{"formula": "amorphous phase of InGaZnO4 (3 K/ps quench)", "case": "O atom (neighbours Ga at 1.83 Å (which has 4 O), In at 2.07 Å (5 O), Zn at 2.31 Å (5 O); 2.54 Å from the defect) at interstitial H (charge -1; as H on metal; nearest metals Zn at 1.6 Å, Zn at 1.8 Å, Ga at 2.8 Å, Ga at 3.0 Å and In at 3.1 Å)", "xc": "r²SCAN ΔSCF", "remark": "not checked against measurements; a learned potential made the glass; usually not the lowest form at this charge; without the cell's charged background, about 0.2 eV higher per unit of positive charge", "O 1s chemical shift in binding energy, referenced to the average of all O sites in the defect-free film [eV]": -0.80}
{"formula": "α-cristobalite SiO2(101) with 4.9 single silanols per nm²", "case": "O atom (in a molecule with no bond to the surface; bonded to H and C; accepting 2 H bonds from O, donating an H bond to O) of intact adsorbed BuOH, coverage 0.61 per nm²", "xc": "HSE06 ΔSCF on r²SCAN+rVV10 geometries", "remark": "not checked against measurements", "core-level O 1s binding-energy shift (relative to O bonded to H and C in gaseous BuOH) [eV]": 0.13}
{"formula": "bare Si(100) p(2×2) surface with tilted dimers", "case": "O atom (in Cl2MoO; bonded to Mo, and to Si of the surface) of reacted MoOCl4 (split into Cl2MoO (on Si) and 2 × Cl (on Si)), at a coverage of 0.85/nm²", "xc": "r²SCAN ΔSCF on r²SCAN+rVV10 geometries", "remark": "not checked against measurements; other products may be lower; less sure, as electrons probably drifted into a level that the hole pulls down", "O 1s binding energy shift relative to O bonded to Mo in gas-phase MoOCl4 [eV]": -2.70, "final-state term of ΔBE(O 1s) vs. gas-phase MoOCl4 (reference O bonded to Mo) [eV]": -1.62}
{"formula": "amorphous Ga-Zn-O with Ga:Zn = 5:1", "case": "O atom (of a hydroxyl; neighbours Ga at 1.89 Å (which has 5 O), Ga at 1.90 Å (5 O); H at 1.004 Å; 1.0 Å from the defect) at interstitial H (charge +1; as a hydroxyl; nearest metals Zn at 2.4 Å, Ga at 2.6 Å, Ga at 2.6 Å, Zn at 2.8 Å and Zn at 2.8 Å)", "xc": "LAK ΔSCF on r²SCAN geometries", "remark": "a learned potential made the glass; without the cell's charged background, about 0.2 eV higher per unit of positive charge", "O 1s chemical shift in binding energy, referenced to the average of all O sites in the defect-free film [eV]": 0.86}
{"formula": "diamond-cubic Ge", "sg": "Fd-3m, #227", "case": "substitutional oxygen dopant (O_Ge), at the measured lattice, charge -2, atom: O with 2 Ge at 1.82 to 1.83 Å, part of the defect", "xc": "HSE06 ΔSCF on r²SCAN geometries", "remark": "such values missed their lab check; one k-point can split like atoms by about 0.3 eV", "O 1s BE shift referenced to the O_i defect with charge 0 [eV]": -0.44}
{"formula": "o-HfO2(100)/a-SiO2 heterostructure", "case": "added O atom (bonded to 1 O at 1.42 Å and 1 Si at 1.68 Å with an angle of 105°; 1.3 Å into the amorphous SiO2 from the interface) at interstitial O (charge 0; 1.3 Å into the amorphous SiO2 from the interface) in a stack", "xc": "HSE06 ΔSCF", "remark": "atoms' shifts narrowly missed their lab check; one small model of the interface; includes this model's interface dipole", "core-level O 1s binding-energy shift (relative to the mean line inside the orthorhombic HfO2 without the defect) [eV]": 2.77}
{"formula": "adsorbate-free (111) surface of CoSi2 with Si/Co/Si as its top three atomic layers", "case": "O atom (bonded to H and C; donating an H bond to O) of intact adsorbed acetylacetone (enol), at a coverage of 0.91/nm²", "xc": "RPBE ΔSCF on r²SCAN+rVV10 geometries", "remark": "not checked against measurements", "core-level O 1s binding-energy shift (relative to O bonded to H and C in gaseous Hacac, after adding the adsorbate-free surface's work function) [eV]": -0.67}
{"formula": "monoclinic HfO2", "sg": "P21/c, #14", "case": "interstitial nitrogen atom (N_i), charge +1, atom: O with 1 N at 1.47 Å and 3 Hf at 2.13 to 2.36 Å, 1.5 Å from the defect", "xc": "PBEsol ΔSCF on r²SCAN geometries", "remark": "such values missed their lab check", "ΔEB(O 1s) relative to the same site in the perfect lattice [eV]": 2.34, "O 1s core-level binding energy shift relative to the average over O sites in the perfect crystal [eV]": 2.11}
{"formula": "m-ZrO2(010) with TiN(001) top and bottom electrodes and 5.5 additional O atoms per nm²", "case": "O atom (bonded to 1 H at 1.02 Å, 1 Ti at 2.02 Å and 1 Zr at 2.06 Å; bonded to the added H; 2.0 Å into the monoclinic ZrO2(010) from the electrode's outer plane) at H on O's site (2.0 Å into the monoclinic ZrO2(010) from the electrode's outer plane) in a stack", "xc": "r²SCAN ΔSCF", "remark": "atoms' shifts narrowly missed their lab check; one small model of the interface; includes a wider rearrangement of the stack; atoms move off their sites", "ΔEB(O 1s) relative to the same atom in the defect-free system [eV]": 1.26}
{"formula": "metal-insulator-metal stack (amorphous Al2O3, TaN(001) electrodes, O excess of 4.8 atoms/nm²)", "case": "O atom (bonded to 2 Al at 1.72 to 1.74 Å with an angle of 123°; 4.3 Å into the amorphous Al2O3 from the electrode's outer plane) in a stack", "xc": "LAK ΔSCF on r²SCAN geometries", "remark": "atoms' shifts narrowly missed their lab check; one small model of the interface; the stack has a lower, rebuilt form; the shift's zero is unsure by a few tenths of an eV", "O 1s core-electron binding energy shift (ΔCEBE), zeroed at the mean for amorphous Al2O3 lying 3 to 5.5 Å from the metal [eV]": -1.26}
{"formula": "In2O3 in the amorphous phase", "case": "O atom (neighbours In at 2.04 Å (which has 5 O), In at 2.14 Å (5 O), In at 2.18 Å (5 O), In at 2.19 Å (6 O); 3.24 Å from the defect) at an O vacancy holding one H (charge +1; as H on metal; the missing O was bonded to 3 In; nearest metals In at 2.0 Å, In at 2.2 Å, In at 2.5 Å, In at 3.2 Å and In at 3.7 Å)", "xc": "LAK ΔSCF on r²SCAN geometries", "remark": "not checked against measurements; a learned potential made the glass; without the cell's charged background, about 0.2 eV higher per unit of positive charge", "O 1s chemical shift in binding energy, referenced to the average of all O sites in the defect-free film [eV]": 0.40}
{"formula": "HfO2/nitrided-SiO2 gate stack on Si(001)", "case": "O atom (bonded to 2 Si at 1.62 to 1.71 Å with an angle of 148°; 1.7 Å from the defect's centre; at the Si/SiO2 interface at the channel's lower face) at a Si dangling bond (backed by two Si and one O) (charge -1; at the Si/SiO2 interface at the channel's lower face) in a stack", "xc": "HSE06 ΔSCF", "remark": "atoms' shifts narrowly missed their lab check; one small model of the interface", "O 1s core-level shift (CLS) referenced to the mean binding energy within the a-SiO2 on the channel's upper side in the absence of the defect [eV]": -2.00}
{"formula": "monoclinic HfZrO4", "sg": "Pc, #7", "case": "gold substituting for hafnium (Au_Hf), polar orthorhombic phase, Hf and Zr in alternate (001) planes, charge +1, atom: O with 1 Hf at 2.02 Å and 2 Zr at 2.02 to 2.14 Å, 2.9 Å from the defect", "xc": "r²SCAN ΔSCF", "remark": "such values missed their lab check", "ΔEB(O 1s) relative to the same site in the perfect lattice [eV]": -0.46, "O 1s core-level binding energy shift relative to the average over O sites in the perfect crystal [eV]": -0.24, "initial-state term of ΔEB(O 1s) (defective minus perfect crystal, same site) [eV]": -0.45, "core-hole screening component of the oxygen 1s XPS chemical shift vs. the same crystallographic site in the defect-free crystal [eV]": -0.01}
{"formula": "SiO2 on Si(001)", "case": "O atom (bonded to 2 Si at 1.60 to 1.61 Å with an angle of 129°; 5.3 Å into the amorphous SiO2 from the interface) in a stack", "xc": "HSE06 ΔSCF", "remark": "atoms' shifts narrowly missed their lab check; one small model of the interface", "O 1s binding energy shift relative to the average inside the amorphous SiO2 [eV]": -0.10}
{"formula": "amorphous Al2O3 film on ZnO(11-20)", "case": "O atom (bonded to 1 Al at 1.77 Å and 2 Zn at 1.96 to 1.97 Å; 0.6 Å into the ZnO from the interface) in a stack", "xc": "r²SCAN ΔSCF on HSE06 geometries", "remark": "atoms' shifts narrowly missed their lab check; one small model of the interface", "O 1s binding energy shift relative to the average inside the ZnO layer [eV]": 0.00}
{"formula": "Ga2O3 in the amorphous phase", "case": "O atom (neighbours Ga at 1.88 Å (which has 4 O), Ga at 1.89 Å (4 O), Ga at 1.95 Å (5 O); 1.97 Å from the defect) at an O vacancy (charge +2; the missing O was bonded to 2 Ga; nearest metals Ga at 2.4 Å, Ga at 2.7 Å, Ga at 3.0 Å, Ga at 3.3 Å and Ga at 3.5 Å)", "xc": "HSE06 ΔSCF on r²SCAN geometries", "remark": "not checked against measurements; a learned potential made the glass; without the cell's charged background, about 0.2 eV higher per unit of positive charge", "O 1s chemical shift in binding energy, referenced to the average of all O sites in the defect-free film [eV]": 0.76}